Simulation summary

first transition state in the aqueous cleavage of the Si-O bond of Si(OH)3-OPO(OH)2 (a cluster model of phosphosilicate glass) by HF with H3PO4, 3 further explicit waters, etchant at 1 mol/L, its parts already together, associative path; at this point: Si-F forms and 2 H transfers by B3LYP-D4/C-PCM => Si(central)–O(leaving) bond length 1.647 Å, imaginary frequency magnitude 172 1/cm, interatomic distance r(Si-F) for the developing bond 2.162 Å, entering group–reaction centre–leaving group angle 84 °
first transition state in the aqueous cleavage of the Si-O bond of Si(OSiH3)(OH)F-OSiH3 (a cluster model of SiO2) by HF with HCl, 3 further explicit waters, etchant at 1 mol/L, its parts already together, associative path; at this point: Si-F forms and H transfer by B3LYP-D4/C-PCM => Si(central)–O(leaving) bond length 1.617 Å, imaginary frequency magnitude 198 1/cm, interatomic distance r(Si-F) for the developing bond 2.289 Å, entering group–reaction centre–leaving group angle 80 °